First-principles data

compound	space group	functional	result
ordered Mg₀.₅Zn₀.₅O	Cm, No. 8	DFT (LDA)	harmonic average of the effective mass of holes over crystal directions 0.811 mₑ
half-Heusler LuPtBi	-	RPBE	average volume per atom 25.5 Å^3/atom